Computed values

Within DFT (r2SCAN), Ag1 Nb1 Pd6 (111) (P4/mmm) is found to have a surface formation energy of 1.8 J m-2.
Nb2 Se1 (P4/nmm) was studied in r²SCAN+rVV10, where its net magnetization equals 0.0 μB/atom.
Within hybrid DFT (HSE06), ordered Ta₀.₅Nb₀.₅O₂ (C2/c) is found to have a mean atomic volume of 11 Å^3/atom.
Within HSE06 with spin-orbit coupling where it matters, at 300 K, CdP2 (Pna21) is found to have a m*_DOS,h (HSE06) of 1.05 m_e.
Au1 Pd6 V1 (Fm3̄m) was studied in DFT (r2SCAN), where its incompressibility equals 176 GPa.
Within G0W0@r²SCAN, before the exciton, post-perovskite MgGeO3 (Cmcm) is found to have a theoretical E_g (G0W0, no excitonic correction) of 5.57 eV.
Within DFT (r2SCAN), Al1 B2 O6 Sc1 (R3̄) is found to have a ρ of 3.53 g/cm^3, an energy relative to competing phases of 2 meV/atom and an E_coh of 6.82 eV/atom.
Ge on As's site in MgIn2SnAs4 (I-42m) was studied in r²SCAN+rVV10, against HSE06's band edges, where its ionization energy of the deepest defect level, measured from the nearer band edge equals 0.29 eV, its acceptor charge transition level referenced to the VBM equals 0.29 eV, its defect capture barrier E_b (classical) equals 0.97 eV and its acceptor-related photoluminescence band maximum ħω_max equals 0.55 eV.
Mg4 Rh3 Zn1 (112) (I4/mmm) was studied in the study of adsorption in BEEF-vdW (on RPBE's structures), where its standard deviation σ_BEEF of the binding energy of adsorbed OH equals 0.27 eV, its BEEF-vdW ensemble uncertainty in the Cl adsorption energy equals 0.16 eV and its Bayesian error estimate (BEEF-vdW) for the difference in chlorine and OH adsorption energies equals 0.20 eV.
Within an optimally tuned hybrid (PBE-based, with a spin-orbit correction), Ba1 F10 Te2 (C2/c) is found to have a theoretical direct–fundamental bandgap difference (optimally tuned hybrid functional) of 0.14 eV.
Within r²SCAN+rVV10, Hg3 In2 S1 Se5 (112̄0) (R3) is found to have a surface formation energy of 0.4 J m-2.
Within r²SCAN+rVV10, CeSmSi (I4/mmm) is found to have a mean atomic volume of 25 Å^3/atom.